Crystal; Space group; System; Theory; Theoretical band gap [eV]
Cs2Bi2O5; P1; -2.25% uniaxial strain along [100], other dimensions held; HSEsol; 2.82